First-principles data

Crystal	Space group	Case	Functional	Remark	Result
Ga4Se3S	C2/m	-	r2SCAN+D3(BJ)	doubtful	electron effective mass 0.21 m0
ilmenite nickel titanium trioxide	R-3	Hf replacing Ti, on 1 of 8 sublattice sites	DFT-r2SCAN	not the ground state	theoretical largest spacing between adjacent energy levels near the Fermi level 2.168 eV; theoretical gap between the highest occupied and lowest unoccupied levels 2.168 eV
M-type lutetium orthotantalate	C2/c	Re replacing Lu, on 1 of 4 sublattice sites	DFT-PBEsol	-	substitutional energy 9.74 eV
SrSi7P10	P1	-	DFT-r2SCAN	-	formation energy from the elements -0.34 eV/atom
Sc2CuS	Cmcm	-	MS-B86bl	doubtful: it includes the strain energy of another functional's geometry	formation energy from the elements -1.07 eV/atom
V15Ru	Pm-3m	neutral V vacancy (site 2 of 4), 32-atom cell, Ru-rich	PET-OMat-S (machine-learned potential)	-	formation energy 2.22 eV
K2CaHfSe4	P2/m	Sb replacing Ca, on 1 of 4 sublattice sites	MACE-MPA-0 (machine-learned potential)	-	substitutional energy 3.73 eV
ordered In0.25Ga0.75Sb	P3m1	Cd replacing In, on 1 of 4 sublattice sites	SG4	-	theoretical gap between the highest occupied and lowest unoccupied levels 0.000 eV
InGa3Al2N6	C222	neutral H interstitial, 24-atom cell	DFT-HSE06	-	theoretical largest spacing between adjacent energy levels near the Fermi level 2.732 eV; theoretical gap between the highest occupied and lowest unoccupied levels 0.000 eV
Pu2Ni2Sn(100) slab	P4/mbm	t_film = 7.0 Å	optPBE-vdW	not the ground state	net magnetic moment μ 2.10 μ_B/atom
Ba2SnBi2(100) slab	P4/mbm	t_film = 16.8 Å	DFT-PBEsol	doubtful: the reference from which the result counts may be unsound	surface energy per unit area 0.41 J/m²
CaMgSc4O8	R3m	neutral O vacancy (next to 4 Sc), 28-atom host supercell	DFT-r2SCAN	-	average outward displacement of the defect's nearest neighbors 0.057 Å; maximum host-atom displacement Δr_max 0.130 Å
K3NO3	I4cm	-	DFT-HSE06	-	theoretical largest spacing between adjacent energy levels near the Fermi level 2.010 eV; theoretical gap between the highest occupied and lowest unoccupied levels 1.312 eV
Hf3ZrSe6Te2	P2/m	neutral Hf-on-Te antisite, 24-atom cell	HSE06+D3(BJ)	-	electronic density of states near the Fermi level (within about 0.4 eV) 0.324 states/eV per atom
Y3PdAg2	P4/mmm	(110) surface, 7.5 Å film	optB88-vdW	-	electronic density of states near the Fermi level (within about 0.2 eV) 0.896 states/eV per atom
FePdNi4(110) slab	C2/m	t_film = 12.8 Å	OFR2	-	net magnetic moment μ 0.99 μ_B/atom